First-principles data

an isolated slab with 6 metal-atom layers built from bulk P42/nmc HfO2 in the (101) orientation (indexed on a 3.6 × 3.6 × 5.2 Å cell, 1×2 cell, bare) was studied in LDA on r2SCAN+rVV10 geometries (remark: not checked against measurements; it may have no barrier to the lower form; only metastable), where its surface energy (mean of both faces) equals 1.46 J/m², its ΔE_tot w.r.t. the bulk P21/c phase equals 454.0 meV per cation and its unsigned vacuum potential jump ΔV_vac between opposite faces equals 0.00 eV.